Calculated properties

[PBE] GeSiN₂O in Cc, at 2 GPa: lattice parameter a = 9.174 angstrom, b = 5.649 angstrom, c = 5.014 angstrom, D_calc = 3.700 g cm⁻³, mean nearest-neighbour distance = 1.712 angstrom, shortest Si–neighbor distance in the first coordination shell = 1.646 angstrom
[PBE] TiPt2IrSi4 in Pm: average volume per atom = 15.3 Å3/atom
[r2SCANh] sodium lanthanum titanate in P4/mmm: calculated energy band gap = 3.19 eV
[PBE] cubic niobium carbide: elastic constant C44 = 173.4 GPa, Poisson's ratio from the Hill-averaged bulk and shear moduli = 0.220, polycrystalline longitudinal elastic wave velocity vl = 8.653 km/s, isotropic aggregate VS = 5.185 km/s, elastic Debye temperature θD = 762.0 K [expt.: C44 = 150 GPa (rock salt, single crystal), Poisson's ratio = 0.229, Debye temperature = 637 K (NaCl type, 298 K, diffraction, X-ray Debye-Waller factors)]